Computed values

Q: What does r²SCAN give for a (11$\bar{2}$0)-oriented surface of Ag$_2$Cu$_7$ (space group R$\bar{3}$) (4.6 Å slab)?
A: The average nearest-neighbor distance ⟨d$_{NN}$⟩ is 2.456 Å, the extent of the slab's atomic coordinates along the surface normal is 3.264 Å and the minimum atomic pair distance r$_{min}$ is 2.403 Å.

Task: estimate the r²SCAN result for a (11$\bar{2}$0)-oriented surface of Hf$_6$InN (space group R$\bar{3}$) (12.6 Å slab).
Answer: average nearest-neighbor distance ⟨d$_{NN}$⟩ 2.303 Å, extent of the slab's atomic coordinates along the surface normal 11.60 Å and minimum atomic pair distance r$_{min}$ 2.068 Å

Q: What does HSE06+D3 give for a sheet of Sr2ZnO2I2 (space group I4/mmm) (2 layers)?
A: The average nearest-neighbor distance ⟨d$_{NN}$⟩ is 2.569 Å, the vertical height h between the lowest and highest atoms is 16.56 Å and the average interlayer spacing is 9.973 Å.

Q: What does r²SCAN give for the (010) surface of FeP4 (space group C2221) (10.1 Å film)?
A: The average nearest-neighbor distance ⟨d$_{NN}$⟩ is 2.148 Å, the extent of the slab's atomic coordinates along the surface normal is 8.856 Å and the minimum atomic pair distance r$_{min}$ is 2.063 Å.

Task: estimate the r²SCAN result for the (11-20) surface of La2PAs (space group R-3m) (4.3 Å film).
Answer: average nearest-neighbor distance ⟨d$_{NN}$⟩ 2.794 Å, extent of the slab's atomic coordinates along the surface normal 2.022 Å and minimum atomic pair distance r$_{min}$ 2.767 Å

Task: estimate the r²SCAN result for the (10-10) surface of TiPdIn (space group P63/mmc) (8.0 Å film).
Answer: average nearest-neighbor distance ⟨d$_{NN}$⟩ 2.655 Å, extent of the slab's atomic coordinates along the surface normal 6.919 Å and minimum atomic pair distance r$_{min}$ 2.606 Å

Q: What does HSE give for a (11$\bar{2}$0)-oriented surface of V$_3$PO$_7$ (space group R3m) (4.0 Å slab)?
A: The average nearest-neighbor distance ⟨d$_{NN}$⟩ is 1.668 Å, the extent of the slab's atomic coordinates along the surface normal is 2.766 Å and the minimum atomic pair distance r$_{min}$ is 1.530 Å.

Q: What does r2SCAN+D3(BJ) give for an atomically thin sheet of ZrTe$_2$ (space group R$\bar{3}$m) (1L nanosheet)?
A: The average nearest-neighbor distance ⟨d$_{NN}$⟩ is 2.907 Å, the vertical height h between the lowest and highest atoms is 3.538 Å and the cell length a is 3.996 Å.